CsK2As [Fm-3m] by DFT-HSE06 -> calculated least direct gap 1.57 eV
CuCd₄O₅ [#12] by r2SCAN+U -> volume 12.4 Å³ per atom
3R-zirconium dichloride by diffusion Monte Carlo on cohesion (with LDA's fixed nodes, against r2SCAN) -> correction by diffusion Monte Carlo to the cohesive energy 0.11 eV per atom
CaCl2F8 [I422] by DFT-r2SCAN -> density 2.76 g/cm³, energy above competing phases 58 meV/atom, cohesive energy 2.65 eV/atom
Hf₅MnSb₃ [#193] by DFT-r2SCAN -> density 11.94 g/cm³, energy above competing phases 96 meV/atom, cohesive energy 5.16 eV/atom, states at Fermi level 0.74 per eV per atom
FeSnAs [#129] by r2SCAN+rVV10 -> formation energy -0.05 eV per atom
VF2 [P42/mnm] by r2SCAN+U -> largest atomic moment 2.28 μB, magnetisation 0.00 T, lead of parallel spins over the best other order -4 meV per magnetic atom
ordered Cs₀.₇₅Na₀.₂₅Ge₀.₅Si₀.₅ [#62], (101) slab by DFT-r2SCAN (remark: perhaps lowered by a distortion) -> surface energy 0.26 J/m²
FeB3 [C2/m] by DFT-r2SCAN (remark: the magnetic order is undecided) -> magnetic moment 0.00 μB per atom
YAgIn [#44], non-spin-polarized by DFT-r2SCAN -> volume 23.6 Å³ per atom
In₂B [#63] by DFT-r2SCAN -> volume 20.3 Å³ per atom
weberite-type Ag₂NiCrF₇ by r2SCAN+U -> shear modulus 30 GPa, Young's modulus 81 GPa
CoIr₂O₄ [#227], double counting: following, bands: pbesol, kelvin: 600 by PBEsol+DMFT at 600 K -> magnetic ions' share of the states at the poorer edge of that gap 2 %
Mn₅PtAs₂ [#5] by r2SCAN+rVV10 -> volume 15.4 Å³ per atom
KTmAgO2 [P2/m] by DFT-r2SCAN (remark: 4f moments left out) -> magnetic moment 0.00 μB per atom
Cu2SiO5 [P-1] by DFT-r2SCAN -> largest atomic moment 0.61 μB, magnetisation 0.00 T, lead of parallel spins over the best other order -47 meV per magnetic atom
Co₈GeS₈ [#225] by DFT-r2SCAN -> volume 15.6 Å³ per atom
Fe₃Co₂Si₃ [#122] by DFT-r2SCAN -> largest atomic moment 2.90 μB, magnetisation 0.84 T, size of the spin polarisation at Fermi level 85 %, lead of parallel spins over the best other order 71 meV per magnetic atom
ZrNbMoS₅ [#63] by r2SCAN+rVV10 -> volume 19.0 Å³ per atom
Au21C10Se10 [P1], no spin by r2SCAN+rVV10 -> volume 18.5 Å³ per atom
Ag₂PtMoTe₆ [#143] by r2SCAN+rVV10 -> magnetic moment 0.00 μB per atom
Na₂Mg(CO₃)₂ [#148] by DFT-HSE06 -> energy to give off CO2 1.21 eV per molecule
lead(IV) sulfide (PbS₂) [#164], (0001) slab by r2SCAN+rVV10 -> ionization energy 6.85 eV
Fe₂ZnGa₄ [#139] by DFT-r2SCAN -> largest atomic moment 2.56 μB, magnetisation 0.00 T, size of the spin polarisation at Fermi level 0.00 %, lead of parallel spins over the best other order -37 meV per magnetic atom
Bi₃NbO₅ [#107] by r2SCAN+rVV10 -> largest atomic moment 0.36 μB, magnetisation 0.00 T, size of the spin polarisation at Fermi level 0.00 %, lead of parallel spins over the best other order -10 meV per magnetic atom
Cr2SiOSe4 [P21] by r2SCAN+rVV10 -> formation energy -1.04 eV per atom
Mn2Rh2S5 [Pca21] by r2SCAN+rVV10 -> volume 17.6 Å³ per atom
Cu₂TiO₄ [#10] by DFT-r2SCAN -> largest atomic moment 0.61 μB, magnetisation 0.00 T, lead of parallel spins over the best other order -26.1 meV per magnetic atom
Rb₈Cu₃Pd₉S₁₆ [#10] by r2SCAN+rVV10 -> formation energy -0.79 eV per atom
Sc₂Ta₂N [#12] by DFT-r2SCAN -> largest atomic moment 0.69 μB, lead of parallel spins over the best other order -9 meV per magnetic atom
Ir2O3 [Pmn21] by DFT-r2SCAN -> volume 11.1 Å³ per atom
LuRu₃B₂ [#191], (11-21) slab by DFT-r2SCAN -> surface energy 2.32 J/m²